Simulation summary

We ran PBEsol on the band of the O-H stretch of OH bonded to Hf and Si (one mode per cell) at the reacting site after the step O-HfCl3* + H2O → O-HfCl2(OH)* + HCl (earlier: HfCl4 binds at O-H and loses Cl as HCl) on SiO2(101) (α-cristobalite, 4.9 single silanols/nm²) (cell covering 1.6 square nanometres) (remark: the product may have lower forms) and found that its mean length of the stretching bonds is 0.981 Å.
When the band of the Si-H stretch of SiH bonded to two Si (one mode per cell) at the reacting site after the step H* + H* → H2(g) (with both atoms from the first of two neighbouring top atoms that aren't dimerised (SiH-H and SiH-H); each site atom also has an outer H) on (2×1) phase of H-covered Si(001) (cell covering 2.4 square nanometres) is calculated with PBEsol (remark: the product may have lower forms), the mean length of the stretching bonds is 1.508 Å.